Computed values

orthorhombic Pd2Mg [Pnma, orthorhombic]
functional: r²SCAN
energy of formation: -0.6 eV/atom